{"compound": "TiN(100) (bare) versus OH-terminated a-SiO₂ at 4.1 per nm²", "system": "initial uptake of Mo(C6H6)2 after the inhibitor aniline (100 Pa; a layer with a one-molecule gap in each cell wherever it stays), precursor gas at 10 Pa", "method": "transition-state theory on r2SCAN+rVV10 (no better than guessing on published processes)", "remark": "this method missed its lab check on sticking probabilities; first steps on ideal surfaces, not a film's selectivity; one patch of a glass that a learned potential made; the limits are for a further step that takes 1 s or no time; the slab has a lower form; this approach missed its lab check on selectivity; uptake on SiO2 may be too low; uptake on TiN(100) is rough", "lower limit of log10 of the uptake rate on TiN(100) over that on SiO2 (150 °C)": -2.8, "lower limit of log10 of the uptake rate on TiN(100) over that on SiO2 (250 °C)": -2.1, "lower limit of log10 of the uptake rate on TiN(100) over that on SiO2 (350 °C)": -1.7, "upper limit of log10 of the uptake rate on TiN(100) over that on SiO2 (150 °C)": 0.2, "upper limit of log10 of the uptake rate on TiN(100) over that on SiO2 (250 °C)": 2.8, "upper limit of log10 of the uptake rate on TiN(100) over that on SiO2 (350 °C)": 4.7}